Simulation summary

BaMnIrO6 (space group P312) / r²SCAN+U / phonon contribution to the Helmholtz free energy (T = 50 K) 68 meV per atom / phonon contribution to the Helmholtz free energy (T = 100 K) 66 meV per atom / phonon contribution to the Helmholtz free energy (T = 200 K) 55 meV per atom / phonon contribution to the Helmholtz free energy (T = 298 K) 38 meV per atom / phonon contribution to the Helmholtz free energy (T = 600 K) -51 meV per atom / phonon contribution to the Helmholtz free energy (T = 1000 K) -224 meV per atom
Mg2InSbO6 (space group R3) / r2SCAN meta-GGA / phonon contribution to the Helmholtz free energy (T = 50 K) 71 meV per atom / phonon contribution to the Helmholtz free energy (T = 100 K) 70 meV per atom / phonon contribution to the Helmholtz free energy (T = 200 K) 64 meV per atom / phonon contribution to the Helmholtz free energy (T = 298 K) 50 meV per atom / phonon contribution to the Helmholtz free energy (T = 600 K) -26 meV per atom / phonon contribution to the Helmholtz free energy (T = 1000 K) -182 meV per atom